Q: What does ωB97X-D3(BJ) give for the reactant complex (RC) for the ligand-exchange reaction SiCl2(CH3)2 + Al(CH3)3 → SiCl(CH3)3 + Al(CH3)2Cl in the gas phase (singlet state)?
A: The Al-Cl distance (bond that the reaction forms) is 2.61 Å and the Al-Cl Mayer bond order (bond that the reaction forms) is 0.27.

Q: What does ωB97X-D3(BJ) give for the gas-phase ligand exchange Al(CH3)2Cl + Al(N(CH3)2)3 → Al(N(CH3)2)(CH3)2 + Al(N(CH3)2)2Cl?
A: The Al-Cl distance (reacting bond in the first reactant) is 2.11 Å, the Al-Cl Mayer bond order (reacting bond in the first reactant) is 1.14, the Hirshfeld charge on the Al in the first reactant is 0.58 e, the Al-N distance (reacting bond in the second reactant) is 1.78 Å, the Al-N Mayer bond order (reacting bond in the second reactant) is 1.11 and the Hirshfeld charge on the Al in the second reactant is 0.58 e.